Calculated properties

[HSE06] N vacancy near the interface of a SiO2 layer on the polar faces of GaN, 5.9 Å into the GaN from interface 2, the N face, (000-1), of GaN against SiO2 (remark: one site in one model; a metastable level; an unsure charge correction; this method missed its lab check): E_t − E_v (+3/+2), GaN = 0.72 eV
[HISS] an O vacancy with added H near the interface of Al2O3 on GaN(0001), 4.8 Å into the amorphous Al2O3 from interface 1, the Ga face, (0001), of GaN against Al2O3 (remark: one site in one model; a metastable level in HSE06; includes a wider rearrangement of the stack; the same calculation in HSE06 missed its lab check): E_t − E_v (0/-1), GaN = 3.43 eV
[TASK] V_N–F complex near the Si3N4/polar GaN interface, 5.1 Å into the amorphous Si3N4 from interface 1, the Ga face, (0001), of GaN against Si3N4 (remark: one site in one model; includes a wider rearrangement of the stack; the same calculation in HSE06 missed its lab check): E_t − E_v (+2/0), GaN = 2.83 eV
[r2SCAN] N on O's site near the interface of Al2SiO5 on GaN(0001), 0.8 Å into the amorphous Al2SiO5 from interface 1, the Ga face, (0001), of GaN against Al2SiO5, at a site bonded to 2 Al + 1 Ga (remark: one site in one model; the same calculation in HSE06 missed its lab check): E_t − E_v (0/-1), GaN = 1.63 eV